With DFT-HSE06, we obtain for MnCuGa (space group #194) a formation energy from the elements of -0.17 eV atom⁻¹.

Calculations on Mg3Cu2In (space group #123) with DFT-PBEsol yield a V/N of 17.5 Å³ per atom.